Q: What does rVV10 give for GaAl3N3As (P3m1, trigonal)?
A: The average volume per atom is 14.2 Å3/atom.

Task: estimate the r2SCAN+SOC result for Ag2HgSnS4 (I-42m, tetragonal) (-1% strain applied along the [001] axis).
Answer: average volume per atom 24.6 Å3/atom